First-principles data

1. monoclinic ZnInAl10 (C2/m): DFT (r2SCAN) mean atomic volume 16.6 Å³ per atom
2. tetragonal ScRhAu2 (I-4m2): DFT (r2SCAN) mean atomic volume 16.7 Å³ per atom